crystal	space group	method	formation enthalpy [eV/atom]
V5Al	Cmmm	vdW-DF2	-0.11